First-principles data

r2SCAN+rVV10 run on Ba2ZnSe3 (Pnma, No. 62) finished: lowest exciton binding energy including phonon screening = 0.0610 eV, radius of the lowest-energy exciton including ionic screening = 11.4 Å, ħω_ph at 90% of cumulative ionic screening = 28 meV, fraction of the lowest exciton's binding energy lost to lattice screening = 51 %, ratio of direct exciton binding energy to highest polar phonon energy = 2.17
r2SCAN+rVV10 run on orthorhombic TlI finished: lowest exciton binding energy including phonon screening = 0.0195 eV, radius of the lowest-energy exciton including ionic screening = 23.0 Å, ħω_ph at 90% of cumulative ionic screening = 12 meV, fraction of the lowest exciton's binding energy lost to lattice screening = 65 %, ratio of direct exciton binding energy to highest polar phonon energy = 1.66
r2SCAN+rVV10 run on RbTl3Br4 (Pm-3m) finished: lowest exciton binding energy including phonon screening = 0.0669 eV, radius of the lowest-energy exciton including ionic screening = 13.0 Å, ħω_ph at 90% of cumulative ionic screening = 16 meV, fraction of the lowest exciton's binding energy lost to lattice screening = 53 %, ratio of direct exciton binding energy to highest polar phonon energy = 4.16